First-principles data

## bare TiN(100), MoO2Cl2 adsorbed on a full inhibitor layer of 1,3-dimethylimidazol-2-ylidene (bound by IMe → C5H7N2* + ½ H2; 3.4 per nm²), 1.78 nm² cell, gas at 10 Pa
transition-state theory on r2SCAN+rVV10 results
remark: not checked against measurements; its electronic state is in doubt; with estimated vibrations
log10 of the fractional coverage of physisorbed or chemisorbed intact molecules in equilibrium with the gas at 400 °C, not counting reactions: 0.0

## amorphous SiO2 with 4.1 OH/nm², tetrakis(dimethylamido)hafnium adsorbed on a full inhibitor layer of CF3COOH (bound by CF3COOH + OH* → C2O2F3* + H2O; 3.4 per nm²), less one molecule per cell,, in-plane cell area 1.45 nm², pressure of the gas 10 Pa
transition-state theory on rev-vdW-DF2//r2SCAN+rVV10 results
remark: not checked against measurements; one patch of a glass that a learned potential made; the slab has a lower form; with estimated vibrations
log10 of the fractional coverage of physisorbed or chemisorbed intact molecules in equilibrium with the gas at 250 °C, not counting reactions: -10.4

## NH2/NH-terminated amorphous Si3N4 (4.3 NH2/nm², 4.3 NH/nm²), (2,4-dimethylpentadienyl)(ethylcyclopentadienyl)ruthenium adsorbed on a full inhibitor layer of butanal (bound by butanal → C4H8O*; 0.9 per nm²), in-plane cell area 1.16 nm², pressure of the gas 10 Pa
transition-state theory on rev-vdW-DF2//r2SCAN+rVV10 results
remark: not checked against measurements; crowded by its periodic images; one patch of a glass that a learned potential made; the slab has a lower form; with estimated vibrations
log10 of the fractional coverage of physisorbed or chemisorbed intact molecules in equilibrium with the gas at 250 °C, not counting reactions: -6.9

## amorphous Al2O3 with 7.2 OH per nm², tetrakis(dimethylamido)hafnium adsorbed on a full inhibitor layer of ethanol (bound by EtOH + OH* → C2H5O* + H2O; 5.4 per nm²), 1.11 nm² cell, gas at 10 Pa
transition-state theory on HSE06-D3(BJ)//r2SCAN+rVV10 results
remark: not checked against measurements; one patch of a glass that a learned potential made; the slab has a lower form; with estimated vibrations
log10 of the fractional coverage of physisorbed or chemisorbed intact molecules in equilibrium with the gas at 250 °C, not counting reactions: -8.4

## bare W(110), MoOF4 adsorbed on a full inhibitor layer of acetic acid (bound by AcOH → C2H3O2* + ½ H2; 7.4 per nm²), 1.48 nm² cell, gas at 10 Pa
transition-state theory on optB88-vdW//r2SCAN+rVV10 results
remark: not checked against measurements; each molecule is taken to wait as the bound ion; the adsorbed precursor is ionized, so this holds only at about one per cell; with estimated vibrations
log10 of the fractional coverage of physisorbed or chemisorbed intact molecules in equilibrium with the gas at 400 °C, not counting reactions: -2.2

## Ru(0001) (clean surface), (benzene)(1,3-cyclohexadiene)ruthenium adsorbed on a full inhibitor layer of acetic acid (bound by AcOH → C2H3O2* + ½ H2; 7.6 per nm²), in-plane cell area 1.57 nm², pressure of the gas 10 Pa
transition-state theory on optB88-vdW//r2SCAN+rVV10 results
remark: not checked against measurements; with estimated vibrations
log10 of the fractional coverage of physisorbed or chemisorbed intact molecules in equilibrium with the gas at 250 °C, not counting reactions: -9.8

## amorphous HfO2 with 6.7 OH/nm², HfCl4 adsorbed on a full inhibitor layer of butylphosphonic acid (bound by BuPO3H2 + OH* → PC4H10O3* + H2O; 3.3 per nm²), less one molecule per cell,, in-plane cell area 1.19 nm², pressure of the gas 10 Pa
transition-state theory on r2SCAN+rVV10 results
remark: not checked against measurements; one patch of a glass that a learned potential made; with estimated vibrations
log10 of the fractional coverage of physisorbed or chemisorbed intact molecules in equilibrium with the gas at 250 °C, not counting reactions: 0.0

## bare Cu(111), bis(ethylcyclopentadienyl)ruthenium adsorbed on a full inhibitor layer of pivalic acid (bound by tBuCOOH → C5H9O2* + ½ H2; 3.4 per nm²), 1.48 nm² cell, gas at 10 Pa
transition-state theory on optB88-vdW//r2SCAN+rVV10 results
remark: not checked against measurements; with estimated vibrations
log10 of the fractional coverage of physisorbed or chemisorbed intact molecules in equilibrium with the gas at 250 °C, not counting reactions: -8.2